[HSE] Pr3Sb5O12 (space group I-43m) (remark: 4f levels left out): theoretical minimum direct band gap = 4.28 eV, theoretical band gap with SOC = 4.26 eV, theoretical spin-orbit-corrected direct band-gap energy = 4.26 eV
[HSE] Cs2Ag2PdBr6 (space group C2/m, #12): theoretical minimum direct band gap = 2.62 eV, theoretical band gap with SOC = 2.37 eV
[HSE] Rb6AlAs3 (space group P2_1/m, #11): theoretical minimum direct band gap = 1.05 eV, theoretical band gap with SOC = 0.91 eV
[r²SCAN+rVV10] LiTl2PS4 (space group Fddd, #70): theoretical minimum direct band gap = 2.23 eV, theoretical band gap with SOC = 2.01 eV